Computed values

Task: estimate the LDA result for a P(Sb) center in SnSb2Te4 (R-3m) (1 of 8 replaced) (remark: doubtful: it includes the strain energy of another functional's geometry).
Answer: substitution energy 0.87 eV

Task: estimate the PET-OMat-S (machine-learned potential) result for a Li(Au) center in Sr2Au (I4/mcm) (1 of 8 replaced).
Answer: substitution energy 1.68 eV

Q: What does PBEsol give for Pt substituting for Pd (4-fold site) in Pd2Si (P31m) (1 in 18)?
A: The substitution energy is -0.06 eV.

Task: estimate the AM05 result for an Ag(Mg) center in BaCaMg (I4mm) (1 of 9 replaced) (remark: doubtful: it includes the strain energy of another functional's geometry).
Answer: substitution energy -0.23 eV

Task: estimate the MACE-MPA-0 (machine-learned potential) result for a Ni(Fe) center (site 4 of 4) in NbMo3Fe8 (P3m1) (1 of 24 replaced).
Answer: substitution energy 0.00 eV

Q: What does r2SCAN+rVV10 give for a Cr(Ca) center (11-fold site) in Ca3SiO (Imma) (1 of 18 replaced)?
A: The substitution energy is 2.47 eV.

Task: estimate the PET-MAD-S 1.6 (machine-learned potential) result for a S(C) center in Sc3CP (Cmcm) (1 of 6 replaced).
Answer: substitution energy -2.23 eV

Q: What does HSE06 give for a Sb(Te) center in ordered Mg0.25Zn0.75Se0.75Te0.25 (P3m1) (1 of 4 replaced) (remark: doubtful: it includes the strain energy of another functional's geometry)?
A: The substitution energy is 1.76 eV.

Task: estimate the r2SCAN result for a Sn(Al) center (next to 3 Mg and 6 Y) in MgYAl (P31m) (1 of 9 replaced).
Answer: substitution energy -0.93 eV

Q: What does LAK give for an As(Si) center in YAu2Si2 (I4/mmm) (1 of 10 replaced) (remark: doubtful: it includes the strain energy of another functional's geometry)?
A: The substitution energy is 0.25 eV.

Q: What does r2SCAN+rVV10 give for a Ca(Cr) center in TiCr2 (Fd-3m) (1 of 16 replaced)?
A: The substitution energy is 5.35 eV.

Task: estimate the r2SCAN result for a Fe(Rh) center in ScHfRhZn (F-43m) (1 of 8 replaced).
Answer: substitution energy 1.92 eV

Task: estimate the AM05 result for Cd substituting for Mg in MgIn2Po4 (I-4) (1 in 5) (remark: doubtful: it includes the strain energy of another functional's geometry).
Answer: substitution energy 0.72 eV

Q: What does r2SCAN give for a Ni(Rh) center (site 2 of 2) in VRh6Al (P4/mmm) (1 of 24 replaced)?
A: The substitution energy is 0.24 eV.

Task: estimate the r2SCAN result for a Cu(Pd) center in CaPdRuGe2 (I-4m2) (1 of 5 replaced).
Answer: substitution energy 1.27 eV

Task: estimate the PBEsol+D3(BJ) result for a Br(Te) center (site 3 of 3) in MgZn2Te3 (Cc) (1 of 18 replaced) (remark: doubtful: it includes the strain energy of another functional's geometry).
Answer: substitution energy 0.71 eV

Task: estimate the HSE06 result for Zn substituting for Ga (site 2 of 3) in Y2IrPd3Ga4 (P-4m2) (1 in 12).
Answer: substitution energy 0.37 eV

Q: What does HSE06 give for a Si(Al) center in AuAl (I4/mcm) (1 of 16 replaced)?
A: The substitution energy is 0.59 eV.

Q: What does HSE06 give for a Ga(Mn) center in MnCrF5 (C2/c) (1 of 4 replaced)?
A: The substitution energy is 2.37 eV.

Q: What does rev-vdW-DF2 give for an As(Te) center (3-fold site) in BaYAgTe3 (Cmcm) (1 of 18 replaced) (remark: doubtful: it includes the strain energy of another functional's geometry)?
A: The substitution energy is 1.43 eV.

Q: What does PBEsol give for Pb substituting for Sb (site 1 of 3) in Ba2AgZn3Sb4 (C222) (1 in 12)?
A: The substitution energy is 0.38 eV.

Q: What does PET-OMat-S (machine-learned potential) give for a Sb(Si) center (site 1 of 2) in Hf5Si4 (P41212) (1 of 16 replaced)?
A: The substitution energy is 1.37 eV.

Q: What does r2SCAN give for Ga substituting for Ni in δ-Al3Ni2 (P-3m1) (1 in 12)?
A: The substitution energy is 1.47 eV.

Task: estimate the LDA result for Ti substituting for V in VIr3 (Pm-3m) (1 in 8) (remark: doubtful: it includes the strain energy of another functional's geometry).
Answer: substitution energy -1.14 eV